Calculated properties

formula	space group	theory	V/N [Å3/atom]
MgGeBi2	P-4m2	r2SCAN+rVV10	28.2